When Au2CaSrAs2 (#51) is calculated with r2SCAN+rVV10, the density is 8.01 g/cm³, the energy above competing phases is 10 meV/atom, the cohesive energy is 3.99 eV/atom and the states at Fermi level is 0.03 per eV per atom.

When the (001) surface plane of Pd2Mg2H (#64) is calculated with GGA-PBEsol, the surface energy is 1.23 J/m².